DFT results

crystal  space group  method  elastic shear modulus [GPa]  Young's modulus [GPa]  lab value
Mo$_3$Sc  P3m1  r2SCAN  56  152  -
Zr$_6$AgP$_3$S$_6$  P-31m  r2SCAN  20  54  -
Ni$_{13}$Co$_8$B$_6$Sb$_2$  Fm-3m  r2SCAN  95  252  -
Bi$_2$MnTeO$_{14}$Se$_2$  P-31c  r²SCAN+rVV10  28  69  -
AlB$_2$  P6/mmm  r2SCAN  125  309  Young's modulus 500 GPa (platelet)
Ir$_{15}$Pd$_2$Ag$_{15}$S$_{32}$  P2/m  r2SCAN  28  78  -
In3Al5O12  Ia-3d  r2SCAN  95  243  -
TlSe-type InGaTe2  I4/mcm  r²SCAN+rVV10  17  41  -
Ta$_2$B$_2$C  R-3m  r2SCAN  213  525  -
Co$_6$CsGe$_8$  P6/mmm  r2SCAN  35  86  -
InTlPtPd  Cmcm  PBEsol  28  79  -
ZnCdSeS  Pmn2$_1$  r2SCAN  22  60  -
Al$_2$Li$_2$SiAs$_4$  Pnma  r2SCAN  33  84  -
In$_4$MgON$_4$  Cmc2$_1$  r²SCAN+rVV10  52  139  -
Sb1 Si1 Te3  R-3  r²SCAN+D4  13  33  -
Hf$_2$Sc$_4$N$_5$  C2/m  r2SCAN  144  346  -